First-principles data

r²SCAN run on ZnTi3B4 in P-6m2 finished: E_f = -0.84 eV/atom
r²SCAN run on chalcopyrite LiInTe2 in I-42d finished: atomic volume = 33.4 Å³/atom
GGA-PBEsol run on Cd3Ti4 (001) in I4/mmm finished: γ_surf = 1.49 J/m²
r²SCAN+rVV10 run on HoNa2RbBr6 in C2 (remark: 4f moments left out) finished: magnetic moment = 0.00 μB/atom
r²SCAN run on CuGeAsS in Pmn21 finished: r2SCAN high-frequency relative permittivity = 14.09
the Boltzmann equation for a metal (r²SCAN, scaled by Ziman's formula, with PBEsol's spin-orbit correction) run on In3Zr10Sb3 in P-62m finished: phonon contribution to the resistivity at 77 K from Ziman's formula with the r2SCAN functional and any spin-orbit coupling (SOC) correction = 13.32 uOhm cm
HSE06 run on silicon(IV) sulfide in P42/mnm finished: computed band-gap energy = 0.84 eV
DD-r²SCANH with spin-orbit coupling run on AlZnAsSe in R3m finished: computed band-gap energy = 2.64 eV
an optimally tuned hybrid (PBE-based, with a spin-orbit correction) run on BaAs2 in Pc finished: computed Eg,dir − Eg,fund (OT hybrid functional) = 0.04 eV
phonons alone in r²SCAN, at 300 K run on GaV2TiC2 in P63/mmc finished: conduction-electron mean free path at room temperature calculated with r2SCAN plus any correction for spin-orbit interaction = 8.2 nm, r2SCAN electron-phonon resistivity at room temperature, SOC-corrected where applicable = 22.94 uOhm cm
r²SCAN run on Ni2BaP2 in I4/mmm finished: magnetic moment = 0.00 μB/atom
r²SCAN run on Ti2SrRaO6 in I4mm finished: E_f = -3.34 eV/atom